DFT results

amorphous SiO2 with 4.1 OH/nm², band of the Si-O stretch of O bonded to Hf and Si (the lower in wavenumber of 2 such; 3 modes per cell) at the reacting site after the step O-H* + (O)2Hf(NEtMe)2* → (O)3Hf(NEtMe)* + HNEtMe (earlier: Hf(NEtMe)4 binds at O-H and loses NEtMe as HNEtMe, then the grafted group loses NEtMe as HNEtMe to another O-H), 1.5 nm² per periodic cell by GGA-PBEsol (remark: one small patch, and a learned potential made the glass; the product may have lower forms) -> average bond length for the stretching mode 1.619 angstrom